Calculated properties

formula; space group; theory; spectral position of the reflectivity minimum [nm]; reflectivity at the dip [%]
CaCu2Si; Cmcm; r2SCAN; 570; 37
Ni1 Pd4 Sc5; #123; r2SCAN; 450; 26
Al1 As2 Sc6; #189; r2SCAN; 440; 33
Nb1 Ru6 Zr5; #71; r2SCAN; 530; 51
Se1 Zr2; #129; r2SCAN; 390; 37
Ge1 Si2 Sr5; #140; r2SCAN; 720; 36
Mg2 Pd9 Sc1; #123; r2SCAN; 680; 49
V3 W1; #225; r2SCAN; 420; 52
Ge1 Hf1 Ru2; #225; r2SCAN; 440; 44
Se5 Sn1 Y5; #12; r2SCAN+rVV10; 520; 23
Bi1 Hf2 Sb1 Sc2; #107; r2SCAN; 510; 35
O1 P3 S4 Y8; #166; r2SCAN; 530; 6
Au2 Ga1 In1 Y1; #129; r2SCAN; 480; 46
Ir3 Ni2 Y1; #191; r2SCAN; 480; 61
SrNiGeSi2; I4mm; r2SCAN; 630; 49
Ca1 Ge2 Pt1; #63; r2SCAN; 570; 38
Ag2 Sn1 Te3; #44; r2SCAN+rVV10; 620; 26
Ag4 Ga5 Mg2; #71; r2SCAN; 720; 71
Cr1 Mn2 V1; #225; r2SCAN; 400; 45
As1 La6 P5; #12; r2SCAN+rVV10; 480; 29
Mg1 N1 Sc3; #221; r2SCAN; 460; 36
Ag2 As2 Ba1; #139; r2SCAN; 440; 38
PdSi; P4/nmm; r2SCAN; 570; 45
B6 Eu1; #221; r2SCAN; 740; 19